According to PBEsol, In4Pd6SnPb in C2/m has a volume per atom of 17.8 Å^3/atom.